Simulation summary

With r²SCAN+rVV10, we obtain for the reaction Zn* + 2 F* + SiCl4(g) → Zn vacancy + ZnFCl(g) + SiFCl3(g) at a top Zn atom (originally bonded to 5 F) on ZnF2 surface with (101) orientation (lateral cell area of 1.32 nm²) (remark: this method missed its lab check on which materials etch) a ΔE_rxn per atom removed (overall reaction) of 2.51 eV.
With HSE, we obtain for an O vacancy (charge +1; the missing O was bonded to 3 In; nearest metals In at 1.8 Å, In at 2.0 Å, In at 2.2 Å, In at 3.6 Å and In at 3.6 Å) in amorphous indium-zinc oxide (5:1 In:Zn) (remark: not checked against measurements; a learned potential made the glass) a ΔE vs. the mean of the q+1 and q−1 charge states (state q never stable if ΔE > 0) of 0.85 eV.
Calculations on interstitial C complexed with a vanadium vacancy (C_i–Vac_V) in hexagonal VSi2 [P6_222, no. 180] (in a hole beside the vacant site) with GGA-PBEsol (remark: not checked against measurements) yield a formation energy relative to that of off-center C on V's site of -0.70 eV, a formation energy above that of the most favorable C site, at the V-rich extreme where the formation energy of a native defect falls to zero of 3.20 eV, a formation energy above that of the most favorable C site, at the Si-rich extreme where the formation energy of a native defect falls to zero of 0.00 eV and a formation energy above that of the most favorable C site, for chemical potentials at the middle of their allowed range of 0.98 eV.
Calculations on Na incorporated on the Al sublattice (Na_Al) in sapphire (Al2O3) (net charge 0, spin quantum number 1, approx. C1 local symmetry) with HSE yield a N↑ − N↓ summed over all Al atoms of -0.03 electrons, a N↑ − N↓ summed over all Na atoms of 0.03 electrons and a N↑ − N↓ summed over all O atoms of 2.00 electrons.
With ωB97X-D3(BJ), we obtain for the gas-phase ligand exchange NbH3Cl2 + AlH3 → NbH4Cl + AlH2Cl a newly formed Nb–H bond distance in product 1 of 1.78 angstrom, a Mayer bond order between the newly bonded Nb and H atoms in the first product of 0.96, a first product's Hirshfeld charge on niobium of 0.66 e, an Al-Cl distance (new bond, second product) of 2.10 angstrom, an Al-Cl Mayer BO (bond formed, product 2) of 1.18 and a Hirshfeld partial charge q(Al) in the second product of 0.52 e.
Calculations on K incorporated on the Ga sublattice (K_Ga) in β-Ga2O3 (spin-2 defect with charge +2, at the gallium site surrounded by 4 oxygen atoms at an average of 1.84 Å, symmetry close to C1) with r²SCAN on HSE06 geometries (remark: a lower, rearranged state exists; the ground state is unsure) yield a N↑ − N↓ summed over all Ga atoms of -0.08 electrons, a N↑ − N↓ summed over all K atoms of 0.08 electrons and a N↑ − N↓ summed over all O atoms of 4.00 electrons.
With r²SCAN, we obtain for the Al_Ru-N_i pair in hexagonal Ru [P6_3/mmc, no. 194] (96-site supercell, pair separation 4.53 Å, 1 common host neighbor, N coordinated by 6 Ru) a d_min(N-Ru) of 1.98 angstrom.
With r²SCAN-D4/SMD//B3LYP-D4, we obtain for the aqueous SiF3-CH2Si(OH)3 + H3O⁺ acid hydrolysis reaction (Si–C cleavage, cluster model of SiC or SiCO) (with 3 extra explicit water molecules and 1 M etchant, via an associative route) (remark: this method missed its lab check; probably too high, as the hydronium must stay beside the bond) a Gibbs free energy of the reactant complex relative to the separated reactants at 25 °C of 26.4 kJ/mol, a Gibbs free energy of the first transition state (Si-O bond formation and H transfer) relative to the separated reactants at 25 °C of 101.7 kJ/mol, a G(adduct intermediate) − G(separated reactants) at 25 °C of 66.7 kJ/mol, a Gibbs free energy of TS2 (Si–C bond cleavage with H transfer) relative to the separated reactants at 25 °C of 163.6 kJ/mol and a free energy of the product complex with respect to the isolated reactants at 25 °C of -48.0 kJ/mol.
With HSE06 on r²SCAN+rVV10 geometries, we obtain for polar o-ZrO2 with 6.25% of the cations replaced by La and 1.56% of the O sites left vacant as compensation ((111) film, -3% biaxial strain, Zr30La2O63 SQS cell, homogeneous polarization switching with polar and spacer layers interchanged) a computed band gap E_g (at the transition state) of 4.89 eV.
Calculations on interstitial Si in InAl3As4 [P-43m] (an ordered alloy) with r²SCAN (remark: the guest may have taken a host atom's site) yield a Bader charge on Si for defect charge state q = +4 of 1.14 e.
Calculations on interstitial Cu (Cu_i) in cubic C [Fd-3m, no. 227] (q = -2, spin S = 1/2) with r²SCAN + T-matrix (remark: not checked against measurements; leaves out scattering by the defect's spin or reorientation) yield a ν_res, lowest resonant scattering frequency of phonons, sharp or broad, from phase shifts of 3.7 THz.
Calculations on an F atom (bonded to Xe, and to Ga of the surface) of intact adsorbed XeF2 on clean GaN(10-10) slab (coverage = 1.01/nm2) with r²SCAN on r²SCAN+rVV10 geometries (remark: at best metastable, as a reacted form is lower; less sure, as electrons probably drifted into a level that the hole pulls down) yield a Bader charge of F with the core hole (hole charge included) of -0.03 e and a Bader electrons gained by the adsorbate upon core-hole creation (overestimates the charge transfer) of 0.47.